At the optB88-vdW//r²SCAN+rVV10 level, the reaction Mo(CO)6 → Mo(CO)5* + CO on methylated amorphous SiO$_{2}$ with 2.8 × 10¹⁴ Si-CH$_{3}$/cm² and 1.4 × 10¹⁴ OH/cm² (SiOCH model) (1.45 nm² cell) (remark: r2SCAN+rVV10 missed its lab check on barriers; one patch of a glass that a learned potential made; the slab may have a lower form) shows an activation barrier (from the adsorbed state) of 1.30 eV and a transition-state energy (relative to the separated reactants) of 0.55 eV.

At the rev-vdW-DF2//r²SCAN+rVV10 level, the reaction BH3(g) + H* → BH2* + H2(g) (exchange with a surface group; the two bonds swap partners) at a surface Si atom that is rebonded to a step on hydrogen-terminated Si(001)-2×1 surface with SB steps in the rebonded configuration (4.73 nm² cell) (remark: not checked against measurements; a higher saddle may lie on the way; the saddle covers only a later part of the step) shows an activation barrier (from the adsorbed state) of 0.61 eV and a transition-state energy (relative to the separated reactants) of -0.18 eV.